Compound & Symmetry & System & Theory & Three times the bulk modulus (3B) [GPa] \\
\hline
Ir & Fm-3m & in hydrostatic tension & r2SCAN & 1137 \\
Ta & Im-3m & in hydrostatic tension & r2SCAN & 608 \\